At the DFT-HSE06 level, GaAl2N2As in Cm (remark: doubtful) shows a calculated lowest direct band-gap energy E_dir of 0.218 eV.

According to M06-SX, LaPtI in P-3m1 (+2.25% (0001) biaxial strain) has a calculated lowest direct band-gap energy E_dir of 1.449 eV.

According to HSEsol, LiGaSeS in I212121 (under biaxial strain of +1.5% in the (001) plane, other dimensions fixed) has a calculated lowest direct band-gap energy E_dir of 3.580 eV, a strain energy per atom of 2.688 meV atom⁻¹ and a mean in-plane normal stress in the tension-positive convention of 1.316 GPa.

At the DD-r2SCANH level, Li2GaRhO4 in P2/m (at the lattice parameters of Li2InRhO4) shows a calculated lowest direct band-gap energy E_dir of 4.012 eV.

At the B1WC level, Na2Al2P2S in C2/m shows a calculated lowest direct band-gap energy E_dir of 3.135 eV.

In experiments on unstrained NaCl (Fm-3m), the band gap is 9.0 eV. According to DFT-r2SCAN, halite (NaCl) (under biaxial strain of +2.4% in the (110) plane, other dimensions fixed) has a calculated lowest direct band-gap energy E_dir of 5.797 eV.

At the GW (G0W0@r2SCAN) level, ZnCN2 in R-3m shows a calculated lowest direct band-gap energy E_dir of 5.004 eV.

According to DFT (LDA), Ca2AuN in R-3m (at the lattice parameters of Ba2AuN) has a calculated lowest direct band-gap energy E_dir of 0.677 eV.

At the DFT-HSE06 level, Cd4Zn3S5Te2 in R3m (+0.5% (0001) biaxial strain) shows a calculated lowest direct band-gap energy E_dir of 0.533 eV, a strain energy per atom of 0.387 meV atom⁻¹ and a mean in-plane normal stress in the tension-positive convention of 0.477 GPa.

Experiment gives unstrained CdTe (F-43m) a band gap of 1.5 eV (bulk). According to DFT-PBEsol, zinc-blende CdTe in F-43m (+2% biaxial strain in the (111) plane, other dimensions held) has a calculated lowest direct band-gap energy E_dir of 0.474 eV.

At the DFT-PBEsol level, Cu2TiS3 in C2/m (on the lattice of Cu2HfS3) shows a calculated lowest direct band-gap energy E_dir of 0.404 eV.

At the DFT-HSE06 level, Mg2ZrO4 in Pbam shows a calculated lowest direct band-gap energy E_dir of 5.537 eV.

According to r2SCAN0, BiSeO in I4/mmm (-1% uniaxial strain along [001]) has a calculated lowest direct band-gap energy E_dir of 2.148 eV.

At the DFT-HSE06 level, Cd2AlPN4 in Pmn21 shows a calculated lowest direct band-gap energy E_dir of 2.416 eV and a directionally averaged hole effective mass (harmonic mean) of 1.306 m0.

Measurements on SnO2 (P42/mnm) find a band gap of 3.7 eV (n-type). At the r2SCAN0 level, rutile SnO2 (-2.4% (100) biaxial strain) shows a calculated lowest direct band-gap energy E_dir of 4.701 eV, a strain energy per atom of 13.82 meV atom⁻¹ and a mean in-plane normal stress in the tension-positive convention of -7.842 GPa.

At the DFT-HSE06 level, CaAl2P2 in R-3m shows a calculated lowest direct band-gap energy E_dir of 2.414 eV and a directionally averaged hole effective mass (harmonic mean) of 0.235 m0.